First-principles data

Compound & Symmetry & Case & Functional & Remark & Result \\
\hline
BaGaGeH & P3m1, trigonal & biaxially strained by +4.5% in the (11-20) plane, cell otherwise fixed & PBE & - & lowest optical phonon at the zone centre (negative if imaginary) 76.61 cm⁻¹ \\
WSSe & P-6m2, hexagonal & (0001) biaxial strain, ε = -0.8% & PBE+D3(BJ) & - & lowest optical phonon at the zone centre (negative if imaginary) 19.96 cm⁻¹ \\
NaSmS₂ & P4/mmm, tetragonal & - & PET-OMat-S (machine-learned potential) & - & lowest optical phonon at the zone centre (negative if imaginary) 68.11 cm⁻¹ \\
Heusler VFe₂Al & - & -1.5% strain applied along the [001] axis & PBEsol & - & lowest optical phonon at the zone centre (negative if imaginary) 236.6 cm⁻¹ \\
wurtzite InAs & P6₃mc, hexagonal & biaxially strained by +3% in the (0001) plane, cell otherwise fixed & PET-OMAD-S (machine-learned potential) & - & lowest optical phonon at the zone centre (negative if imaginary) 43.74 cm⁻¹ \\
PaOBr₃ & C2/m, monoclinic & - & r²SCAN+D3(BJ) & - & lowest optical phonon at the zone centre (negative if imaginary) 24.91 cm⁻¹ \\
chalcopyrite BeSiN₂ & - & - & PBE & - & lowest optical phonon at the zone centre (negative if imaginary) 436.2 cm⁻¹; mean electronic relative permittivity 4.578; long-wavelength refractive index (mean over directions) 2.139; birefringence (extraordinary less ordinary index) 0.012 \\
SrCaNCl & R3m, rhombohedral & (0001) biaxial strain, ε = +2.4% & PBE & - & lowest optical phonon at the zone centre (negative if imaginary) 101.8 cm⁻¹; mean electronic relative permittivity 4.652 \\
RuCu2Al & F-43m & - & SevenNet-0 (machine-learned potential) & - & lowest optical phonon at the zone centre (negative if imaginary) 150.7 cm⁻¹ \\
hcp Os & - & +2% strain applied along the [11-20] axis & r2SCAN & - & lowest optical phonon at the zone centre (negative if imaginary) 164.3 cm⁻¹ \\
In₃GaP₄ & P-43m, cubic & in the In₃GaAs₄ lattice & PBE & doubtful & lowest optical phonon at the zone centre (negative if imaginary) 73.21 cm⁻¹ \\
MgIr₂Si & Fm-3m, cubic & - & PBEsol & - & lowest optical phonon at the zone centre (negative if imaginary) 155.8 cm⁻¹ \\
AuInCl₄ & C2/m, monoclinic & - & PET-OMAD-S+D3(BJ) (machine-learned potential) & - & lowest optical phonon at the zone centre (negative if imaginary) -113.3 cm⁻¹ \\
ZnHgBr₄ & - & two-dimensional structure, in-plane εxx = εyy = +2.4% & PBEsol & - & lowest optical phonon at the zone centre (negative if imaginary) 36.87 cm⁻¹ \\
SrPbSn2O6 & Amm2 & - & MACE-MPA-0 (machine-learned potential) & - & lowest optical phonon at the zone centre (negative if imaginary) -46.92 cm⁻¹ \\
Al₄AsN₃ & P-43m, cubic & - & MACE-MPA-0 (machine-learned potential) & - & lowest optical phonon at the zone centre (negative if imaginary) 151.9 cm⁻¹ \\